Calculated properties

Calculations on ordered Mg₀.₂Zn₀.₈S (R3m) (-1.2% uniaxial deformation along [112̄0]) with DFT-PBEsol yield a strain energy of 0.843 meV/atom and a tension-positive uniaxial stress of -1.040 GPa.

With DFT-PBE, we obtain for ordered Mo₀.₅W₀.₅N (P3m1) (-1% (101̄0) biaxial strain) a cell length c of 22.72 Å, a ρ of 12.77 g/cc, a mean distance to the closest neighbouring atom of 2.167 Å, a shortest center-to-vertex distance in the N coordination polyhedron of 2.160 Å, a first-shell N bond distance (max.) of 2.192 Å and a strain along the (101̄0) plane normal of 0.739 %.

With PET-OMAD-S (machine-learned potential), we obtain for LaScGaN₃ (I4mm) a volume per atom of 13.3 Å^3/atom.

With GFN1-xTB (tight binding), we obtain for ordered Si₀.₅Ge₀.₅ (I4̄m2) a wavenumber of the lowest-lying optical phonon at the Brillouin zone centre (negative if imaginary) of 72.24 cm^-1.

Calculations on FeCo₂Pd₅ (Pm) with DFT-PBEsol yield a magnetic moment per atom of 1.03 μB/atom.

Calculations on TiRuTe (F4̄3m) with DFT-PBE yield a volume per atom of 19.2 Å^3/atom.

Calculations on Sc₂As₂Te₃ (R3̄m) with PBE+D3(BJ) yield a volume per atom of 25.3 Å^3/atom.

Calculations on SnS2 (Fd-3m) (+2% uniaxial strain along [110]) with DFT-PBEsol (remark: doubtful) yield a static ε_r of 13.8. When unstrained SnS2 (P-3m1) is measured, the static permittivity is 6.2 (along c, infrared reflectivity).

With PET-OMat-S+D3(BJ) (machine-learned potential), we obtain for AlBNP (P-6m2) (-0.8% biaxial strain in the (0001) plane) a strain energy of 3.630 meV/atom and an average in-plane stress (tensile positive) of -5.094 GPa.

With r2SCAN+rVV10, we obtain for PbSiPAs (R3m) (at 4 GPa) a calculated energy gap of 0.00 eV.

With PW91, we obtain for a sheet of TaS2 (+4% biaxial strain in its plane) an electronic density of states near the Fermi level (within about 0.2 eV) of 0.642 states/eV per atom.

Calculations on TiPtSe₄ (P2/m) (under 2 GPa) with rev-vdW-DF2 (remark: doubtful) yield an electronic density of states near the Fermi level (within about 0.2 eV) of 0.282 states/eV per atom.